Simulation summary

Calculations on SrCaBi2O6 (space group R3, rhombohedral) with MACE-MPA-0 (machine-learned potential) (remark: doubtful: the cell and its end members may not have kept one structure) yield a ΔH_mix relative to SrBiO3 (R-3) and CaBiO3 (R-3) of -9.196 meV atom⁻¹.